First-principles data

We ran r2SCAN on CaPaF₆ in Fm-3m and found that its site-projected magnetic moment of Pa is 0.80 μ_B.